First-principles data

Crystal; Case; Method; Remark; Result
Be–Y pair (neutral atoms, isolated); lowest electronic state found, head-on collision, by centre-of-mass energy; scalar-relativistic PBE0; not checked against measurements; "distance of closest approach (at 1 eV) 1.932 Å; distance of closest approach (at 3 eV) 1.699 Å; distance of closest approach (at 10 eV) 1.333 Å; distance of closest approach (at 30 eV) 1.058 Å; distance of closest approach (at 100 eV) 0.780 Å; distance of closest approach (at 300 eV) 0.543 Å"
Cs–Os pair (neutral atoms, isolated); lowest electronic state found, head-on collision, by centre-of-mass energy; scalar-relativistic MP2; not checked against measurements; "distance of closest approach (at 1000 eV) 0.767 Å; distance of closest approach (at 3000 eV) 0.564 Å"
Be–Ru pair (neutral atoms, isolated); lowest electronic state found, head-on collision, by centre-of-mass energy; scalar-relativistic Hartree-Fock; not checked against measurements; "distance of closest approach (at 1000 eV) 0.3553 Å; distance of closest approach (at 3000 eV) 0.2159 Å"
C–F pair (neutral atoms, isolated); lowest electronic state found, head-on collision, by centre-of-mass energy; scalar-relativistic LDA; not checked against measurements; "distance of closest approach (at 1 eV) 0.903 Å; distance of closest approach (at 3 eV) 0.877 Å; distance of closest approach (at 10 eV) 0.812 Å; distance of closest approach (at 30 eV) 0.707 Å; distance of closest approach (at 100 eV) 0.554 Å; distance of closest approach (at 300 eV) 0.3989 Å"
Cu–Sr pair (neutral atoms, isolated); lowest electronic state found, head-on collision, by centre-of-mass energy; scalar-relativistic CCSD(T); not checked against measurements; "distance of closest approach (at 1 eV) 2.013 Å; distance of closest approach (at 3 eV) 1.829 Å; distance of closest approach (at 10 eV) 1.558 Å; distance of closest approach (at 300 eV) 0.807 Å; distance of closest approach (at 1000 eV) 0.600 Å; distance of closest approach (at 3000 eV) 0.4171 Å"
an isolated pair of neutral Mn and Se atoms; lowest electronic state found, head-on collision, by centre-of-mass energy; scalar-relativistic CCSD(T); "not checked against measurements; less sure, as one determinant describes the pair poorly"; distance of closest approach (at 100 eV) 1.016 Å
Sc–Y pair (neutral atoms, isolated); lowest electronic state found, head-on collision, by centre-of-mass energy; scalar-relativistic ωB97M-V; not checked against measurements; "distance of closest approach (at 1 eV) 2.054 Å; distance of closest approach (at 3 eV) 1.856 Å; distance of closest approach (at 10 eV) 1.619 Å; distance of closest approach (at 30 eV) 1.358 Å; distance of closest approach (at 100 eV) 1.064 Å; distance of closest approach (at 300 eV) 0.814 Å"
an isolated pair of neutral N and La atoms; lowest electronic state found, head-on collision, by centre-of-mass energy; scalar-relativistic PBE0; not checked against measurements; "distance of closest approach (at 1000 eV) 0.4586 Å; distance of closest approach (at 3000 eV) 0.2968 Å"
Ir–Pb pair (neutral atoms, isolated); lowest electronic state found, head-on collision, by centre-of-mass energy; scalar-relativistic r2SCAN; not checked against measurements; "distance of closest approach (at 300 eV) 1.049 Å; distance of closest approach (at 1000 eV) 0.797 Å; distance of closest approach (at 3000 eV) 0.599 Å"
B–Mn pair (neutral atoms, isolated); lowest electronic state found, head-on collision, by centre-of-mass energy; scalar-relativistic r2SCAN; not checked against measurements; "distance of closest approach (at 1 eV) 1.335 Å; distance of closest approach (at 3 eV) 1.244 Å; distance of closest approach (at 10 eV) 1.080 Å; distance of closest approach (at 30 eV) 0.895 Å; distance of closest approach (at 100 eV) 0.683 Å; distance of closest approach (at 300 eV) 0.4971 Å"
Na–Cr pair (neutral atoms, isolated); lowest electronic state found, head-on collision, by centre-of-mass energy; scalar-relativistic MP2; "not checked against measurements; less sure, as one determinant describes the pair poorly"; distance of closest approach (at 1 eV) 2.023 Å
Pd–Bi pair (neutral atoms, isolated); lowest electronic state found, head-on collision, by centre-of-mass energy; scalar-relativistic r2SCAN; not checked against measurements; "distance of closest approach (at 300 eV) 1.018 Å; distance of closest approach (at 1000 eV) 0.763 Å; distance of closest approach (at 3000 eV) 0.560 Å"
F–Ar pair (neutral atoms, isolated); lowest electronic state found, head-on collision, by centre-of-mass energy; scalar-relativistic CCSD(T); not checked against measurements; "distance of closest approach (at 1 eV) 1.850 Å; distance of closest approach (at 3 eV) 1.587 Å; distance of closest approach (at 10 eV) 1.275 Å; distance of closest approach (at 30 eV) 1.003 Å; distance of closest approach (at 100 eV) 0.765 Å; distance of closest approach (at 300 eV) 0.571 Å"
an isolated pair of neutral Mo and Hg atoms; lowest electronic state found, head-on collision, by centre-of-mass energy; scalar-relativistic Hartree-Fock; not checked against measurements; "distance of closest approach (at 1 eV) 2.526 Å; distance of closest approach (at 3 eV) 2.228 Å; distance of closest approach (at 10 eV) 1.893 Å; distance of closest approach (at 30 eV) 1.578 Å; distance of closest approach (at 100 eV) 1.241 Å; distance of closest approach (at 300 eV) 0.982 Å"
Mn–In pair (neutral atoms, isolated); lowest electronic state found, head-on collision, by centre-of-mass energy; scalar-relativistic CCSD(T); not checked against measurements; "distance of closest approach (at 1 eV) 2.217 Å; distance of closest approach (at 3 eV) 1.990 Å; distance of closest approach (at 10 eV) 1.679 Å; distance of closest approach (at 100 eV) 1.105 Å; distance of closest approach (at 300 eV) 0.841 Å; distance of closest approach (at 1000 eV) 0.610 Å"
an isolated pair of neutral Ca and As atoms; lowest electronic state found, head-on collision, by centre-of-mass energy; scalar-relativistic CCSD(T); not checked against measurements; "distance of closest approach (at 1 eV) 2.107 Å; distance of closest approach (at 3 eV) 1.914 Å; distance of closest approach (at 10 eV) 1.621 Å; distance of closest approach (at 30 eV) 1.328 Å; distance of closest approach (at 100 eV) 1.035 Å; distance of closest approach (at 300 eV) 0.768 Å"
Y–Os pair (neutral atoms, isolated); lowest electronic state found, head-on collision, by centre-of-mass energy; scalar-relativistic r2SCAN; not checked against measurements; "distance of closest approach (at 300 eV) 0.942 Å; distance of closest approach (at 1000 eV) 0.707 Å; distance of closest approach (at 3000 eV) 0.519 Å"
an isolated pair of neutral Cr and Co atoms; lowest electronic state found, head-on collision, by centre-of-mass energy; scalar-relativistic CCSD(T); "not checked against measurements; less sure, as one determinant describes the pair poorly"; "distance of closest approach (at 1 eV) 1.725 Å; distance of closest approach (at 3 eV) 1.517 Å"
C–W pair (neutral atoms, isolated); lowest electronic state found, head-on collision, by centre-of-mass energy; scalar-relativistic LDA; not checked against measurements; "distance of closest approach (at 300 eV) 0.637 Å; distance of closest approach (at 1000 eV) 0.438 Å; distance of closest approach (at 3000 eV) 0.2914 Å"
S–La pair (neutral atoms, isolated); lowest electronic state found, head-on collision, by centre-of-mass energy; scalar-relativistic MP2; not checked against measurements; "distance of closest approach (at 1 eV) 1.787 Å; distance of closest approach (at 3 eV) 1.733 Å; distance of closest approach (at 10 eV) 1.604 Å; distance of closest approach (at 30 eV) 1.406 Å; distance of closest approach (at 100 eV) 1.126 Å; distance of closest approach (at 300 eV) 0.842 Å"
Kr–Sb pair (neutral atoms, isolated); lowest electronic state found, head-on collision, by centre-of-mass energy; scalar-relativistic CCSD(T); not checked against measurements; "distance of closest approach (at 1000 eV) 0.686 Å; distance of closest approach (at 3000 eV) 0.4812 Å"
Mg–Xe pair (neutral atoms, isolated); lowest electronic state found, head-on collision, by centre-of-mass energy; scalar-relativistic LDA; not checked against measurements; "distance of closest approach (at 1000 eV) 0.537 Å; distance of closest approach (at 3000 eV) 0.3598 Å"
F–Ni pair (neutral atoms, isolated); lowest electronic state found, head-on collision, by centre-of-mass energy; scalar-relativistic ωB97M-V; not checked against measurements; "distance of closest approach (at 1000 eV) 0.3957 Å; distance of closest approach (at 3000 eV) 0.2522 Å"
Cl–Sn pair (neutral atoms, isolated); lowest electronic state found, head-on collision, by centre-of-mass energy; scalar-relativistic r2SCAN; not checked against measurements; "distance of closest approach (at 1 eV) 1.793 Å; distance of closest approach (at 3 eV) 1.726 Å; distance of closest approach (at 10 eV) 1.579 Å; distance of closest approach (at 30 eV) 1.368 Å; distance of closest approach (at 100 eV) 1.077 Å; distance of closest approach (at 300 eV) 0.819 Å"